Simulation summary

| Formula | Symmetry | Case | Functional | Remark | Result | experiment |
|---|---|---|---|---|---|---|
| IrNi3B2 | C2/m, no. 12 | (110)-oriented surface, 10.1-Å-thick slab | r²SCAN | - | electron work function 5.09 eV | - |
| Y2Pt6P | R-3m, no. 166 | (0001)-oriented surface, 11.3-Å-thick slab | HSE03 | - | electron work function 4.68 eV | - |
| Al6As5Sb | C222, no. 21 | - | r²SCAN | - | a 5.763 Å; cell parameter along the b axis 17.27 Å; lattice parameter c 5.762 Å | - |
| Co4Pd | P-3m1, no. 164 | - | r²SCAN | - | formation energy 0.05 eV/atom | - |
| RuRhPt2Al4 | P4mm, no. 99 | Mn_Ru defect, substitution level 1/4 | GGA-PBEsol | - | substitution energy 1.37 eV | - |
| chalcopyrite AgGaSe2 | I-42d | - | DSH | - | calculated widest band gap in the vicinity of the Fermi level 1.820 eV; calculated electronic gap between occupied and empty levels 1.820 eV | band gap 1.83 eV (chalcopyrite, 300 K) |
| Ta2TiNb12 | I4/m | - | HSE03 | - | calculated bandgap energy 0.00 eV | - |
| V4Co2Ni3 | Fmm2, no. 42 | - | N12 | doubtful: it includes the strain energy of another functional's geometry | formation energy -0.10 eV/atom | - |